First-principles data

formula & symmetry & system & theory & remark & E$_{form}$ [eV] \\
\hline
Zr5Sb3S & P-31m & neutral S vacancy, 54-atom cell, from the pure elements & PBEsol & - & 2.53 \\
NbPdGe & P$\bar{6}$2m & neutral niobium antisite on the germanium site (NbGe) (next to 3 Nb and 6 Pd), 27-atom simulation cell, with respect to the elemental phases & HSE06 & doubtful: it includes the strain energy of another functional's geometry & 2.50 \\
Sr$_{2}$Cu$_{4}$AsSb$_{3}$ & P$\bar{4}$m2 & neutral copper monovacancy (VCu) (site 3 of 3), 30-atom simulation cell, with respect to the elemental phases & PBEsol & - & 0.28 \\
Nb$_{3}$Cu & P4/nmm & neutral copper antisite on the niobium site (CuNb) (next to 1 Cu and 13 Nb), Cu-rich limit, 32-atom supercell & PET-OMat-S (machine-learned potential) & - & 0.71 \\